Simulation summary

Within HSE06, IrRhIn2 (#123) is found to have a volume of 17 Å³/atom.
Within r²SCAN, AgTl2AlF6 (#225) is found to have a volume of 15 Å³/atom.
Zr2Ru (#139) was studied in vdW-DF-cx, where its volume equals 19 Å³/atom.
TaPd6Sn (#123) was studied in MACE-MPA-0 (machine-learned potential), where its volume equals 16 Å³/atom.
Hf3ZrSn2C2 (P3m1) was studied in MACE-MPA-0 (machine-learned potential), where its volume equals 18 Å³/atom.
Zn3Al (C2/m) was studied in r²SCAN-L, where its volume equals 15 Å³/atom.
RbLi2SbBr6 (R-3) (-0.8% biaxial strain in the (0001) plane) was studied in PET-MAD-S 1.6 (machine-learned potential), where its volume equals 34 Å³/atom.
Sc2InGaN4 (#10) was studied in PBEsol, where its volume equals 11 Å³/atom.
Within LDA, PbCdSn2Se4 (Pmmm) is found to have a volume of 25 Å³/atom.
Mg4ZnGa (#97) was studied in r²SCAN, where its volume equals 20 Å³/atom.
K3CuAg2C6 (#12) was studied in PET-MAD-S 1.6+D3(BJ) (machine-learned potential), where its volume equals 23 Å³/atom.
BaSr3Mg2Sb2As2 (#8) was studied in r²SCAN+SOC, where its volume equals 33 Å³/atom.